Computed values

## orthorhombic Ta6Mo5Ir (Immm)
r2SCAN results
shear modulus: 110 GPa
Young modulus: 289 GPa
transverse contraction ratio: 0.31
density: 14.7 g/cm^3
bulk modulus: 251 GPa
universal anisotropy factor A_U: 0.24

## AlB2-type BaGa2 (P6/mmm)
r2SCAN results
shear modulus: 28.5 GPa
Young modulus: 69.5 GPa
transverse contraction ratio: 0.22
density: 5.31 g/cm^3
bulk modulus: 40.7 GPa
universal anisotropy factor A_U: 0.07